Formula, Symmetry, System, Theory, Remark, Result
YAG (Y₃Al₅O₁₂), #230, "substitutional iron on the aluminum site, 24d site, 4-fold O coordination, mean distance 1.77 Å", hybrid DFT (HSE06), this method missed its lab check on levels, emission width at 300 K (hole capture at charge -1) 0.74 eV
zinc-blende GaAs, #216, "gallium on the arsenic site next to substitutional silicon on the arsenic site, charge +1, spin 1, about Cs symmetry, nucleus: Ga with 3 As at 2.42 to 2.45 Å and 1 Ga at 2.55 Å, 2.55 Å from the atom with the most spin, mean of 2 alike", hybrid DFT (HSE06), the ground state is unsure; the isotropic part lacks core polarization, isotropic ⁶⁹Ga hyperfine coupling a 41.1 MHz; axial ⁶⁹Ga hyperfine coupling b (A∥ = a + 2b) 29.2 MHz
bare Cu(111), -, "C atom (in C8H13Pt; bonded to H, 2 C and Pt; one of 4 alike) of the adsorbed product of the step Pt(MeCp)Me3 → Pt(MeCp)Me2* + Me*, coverage 1.14 per nm²", r2SCAN on r2SCAN+rVV10 geometries, "the product may have lower forms; the hole is probably overscreened in this small cell; a charge-transfer final state, so the main line may lie higher", "Bader charge of C (with the core hole, counting its charge) -1.22 e; adsorbate's gain of Bader electrons with the core hole (which overstates the charge transfer) 0.71"
amorphous In-Zn oxide (In:Zn = 1:3), -, "O atom (bonded to 1 In and 3 Zn; 3.53 Å from the defect) at interstitial H (charge -1; as a hydroxyl; nearest metals In at 2.4 Å, In at 2.5 Å, Zn at 2.6 Å, Zn at 2.8 Å and In at 3.0 Å)", HSE06 on r2SCAN geometries, "such values missed their lab check; a learned potential made the glass; it may ionize in a larger cell; metals trap two of the electrons, and in HSE06 such forms are almost never as stable as charge +1", quadrupole coupling C_Q of ¹⁷O -2.07 MHz
"amorphous HfO₂ initially with 6.7 OH per nm², after 6.7 per nm² of the OH were replaced with Cl", -, "recoil ejection of HfCl from the surface, kick along the outward surface normal applied to HfCl as a unit, bridging ligands included, 3 Hf-O, 3 Hf-Cl and 1 Cl-Hf surface bonds, Hf 3.66 Å beneath the topmost atom, 1.19 nm² supercell, T = 0 K", r2SCAN molecular dynamics, not checked against measurements; a learned potential made the glass, outward kinetic energy left to the HfCl4 once it has escaped (estimated after a recoil of 15.86 eV) 1.56 eV; outward kinetic energy left to the HfCl4 once it has escaped (estimated after a recoil of 16.85 eV) 3.34 eV; outward kinetic energy left to the HfCl4 once it has escaped (estimated after a recoil of 26.98 eV) 10.66 eV
(110)-oriented SrTiO₃/SrZrO₃ perovskite superlattice, -, "period of 1 + 3 cation layers, stress-free P21 structure, a ≤ b in pseudocubic notation", PBEsol on r2SCAN+rVV10 geometries, not checked against measurements, mean Born effective charge of Sr along a 2.51 e; mean Born effective charge of Sr along b 2.51 e; mean Born effective charge of Sr along c 2.49 e; mean Born effective charge of Ti along a 6.00 e; mean Born effective charge of Ti along b 5.98 e; mean Born effective charge of Ti along c 5.10 e
non-crystalline Ga-Zn oxide of metal composition Ga:Zn = 1:2, -, "Zn atom (bonded to 4 O at 1.93 to 2.09 Å) (the lower in coupling of 2 such), pristine structure from quench run 7", LAK on r2SCAN geometries, such values missed their lab check; a learned potential made the glass, quadrupole coupling C_Q of ⁶⁷Zn -17.2 MHz
AlBrI(ads) → AlI(ads) + Br(ads) on Al-terminated D023-ZrAl₃(110), -, -, optB88-vdW//rev-vdW-DF2, the same calculation in rev-vdW-DF2 missed its lab check, activation barrier from the adsorbed reactant 0.26 eV
reaction Al(hfac)I2* → Al(hfac)I* + I* on Al/Cu-terminated θ-CuAl2(101), -, hfac: hexafluoroacetylacetonate, harmonic transition-state theory on RPBE//rev-vdW-DF2, -, "log10 of the backward rate constant in s⁻¹ (300 °C, per site at unit coverages) 5.4; log10 of the reaction probability per collision from the gas (300 °C) -8.3"
zinc-blende GaP, -, "interstitial silver atom, at the global minimum of its migration energy profile", DFT (PBEsol), a rival form or path lies close; not checked against measurements, "relaxation volume (charge +1, Fermi level at the valence band top) 17.5 Å³; relaxation volume (charge +1, Fermi level at the conduction band bottom) 14.1 Å³"
TaSi₂, #180, "free-standing 0.37 nm thick (10-10) film, 5 atomic planes, both surfaces truncated at the Si plane 0.66 Å above the next Si plane, current in the [12̄10] direction at 300 K", PBEsol + non-self-consistent spin-orbit coupling on rescaled r2SCAN geometries, not checked against measurements, ballistic conductance per width (Fermi level shifted by -0.2 eV) 3.16 G₀/nm; ballistic conductance per width (Fermi level shifted by -0.1 eV) 2.90 G₀/nm; ballistic conductance per width (Fermi level shifted by +0.1 eV) 2.98 G₀/nm; ballistic conductance per width (Fermi level shifted by +0.2 eV) 2.68 G₀/nm
α-cristobalite SiO2(101) with 4.9 single silanols per nm², -, "band of the Si-O stretch of OH bonded to Hf and Si (one mode per cell) at the reacting site after the step Hf-O-H* + SiCl4 → Hf-O-SiCl3* + HCl (earlier: HfCl4 binds at O-H and loses Cl as HCl, then H2O replaces the grafted group's Cl with OH, releasing HCl (three times)), 1.6 nm² cell", DFT (PBEsol), "not checked against measurements; another conformer than in r2SCAN+rVV10; a dipole slope is far from the other methods'; the product may have lower forms; rough, from few k-points", "infrared intensity (per cell, summed over both in-plane directions) 250 km/mol"